Simulation summary

Task: estimate the PET-OMat-S (machine-learned potential) result for HfVSi (hafnium vanadium silicide) (space group P-62m).
Answer: V/N 16.1 A^3/atom

Q: What does r²SCAN+D4+SOC give for Fr2ZnCdAs2 (francium zinc cadmium arsenide) (space group P-6m2) (+1.5% biaxial strain in the (0001) plane)?
A: The V/N is 34.5 A^3/atom.

Q: What does EV93 give for C6H6O4 (space group P2_1)?
A: The calculated min. direct gap is 3.626 eV.

Task: estimate the evGW@r²SCAN result for CuNbO3 (copper niobium oxide) (space group P2_1/c) (+2% biaxial strain in the (001) plane, other dimensions held).
Answer: strong-absorption onset (α = 10 μm⁻¹) 2.151 eV, reflectivity at 589 nm 30.84 %, refractive index at a wavelength of 589 nm 3.450, optical extinction coefficient at a wavelength of 589 nm 0.388, refractive index at a wavelength of 193 nm 2.460 and optical extinction coefficient at a wavelength of 193 nm 1.307

Q: What does HSE06 hybrid DFT give for the Ir-Pt-Ni compound Ir2PtNi (space group P4/mmm)?
A: The calculated energy gap is 0.00 eV.

Q: What does DFT (PBEsol) give for LiF2H (space group R-3m) (remark: without LO-TO splitting)?
A: The highest-frequency Γ mode without LO–TO splitting is 1774 cm-1.

Q: What does vdW-DF2 give for Mn3FePd4 (space group P2/m) (+1% biaxial strain in the (001) plane)?
A: The net spin moment is 1.96 μB per atom.

Task: estimate the HSE06+D3 result for HgN3 (mercury(I) azide) (space group P2_1/c) (at 0.5 GPa).
Answer: calculated min. direct gap 3.530 eV